Computed values

Formula	Symmetry	Theory	Remark	Cu3VS2Te2–Cu3VS2Se2 mixing energy (Cmm2 endmembers as reference) [meV atom⁻¹]
Cu6V2S4Te3Se	Cm	SCAN0	doubtful: it includes the strain energy of another functional's geometry	0.023